[HSE06] BiLaO3 (Pnma): computed minimum direct band gap = 2.31 eV, bandgap calculated with spin–orbit coupling (SOC) = 1.24 eV, D_calc = 8.00 g/cm³, energy relative to the most stable decomposition products = 165 meV/atom
[HSE06] ordered Ge0.2Si0.8C (P2_1): computed minimum direct band gap = 3.39 eV, bandgap calculated with spin–orbit coupling (SOC) = 3.22 eV